Crystal, Symmetry, Case, Method, Result
Co2PdNi2, R-3m, at 20 GPa, PBE, density of states within about 0.2 eV of the Fermi energy 1.116 states/eV per atom; electron spin polarization in an energy window around E_F -71.24 %; largest atomic spin magnetic moment 1.683 μ_B
Mg4Sn2SiGeO12, No. 146, -, PBE, mass per unit volume 5.009 g/cm3; average nearest-neighbor distance 1.935 Å; a-axis lattice constant 5.137 Å; lattice constant c 27.30 Å; mean Mg-site bond distance (CN = 3) 2.043 Å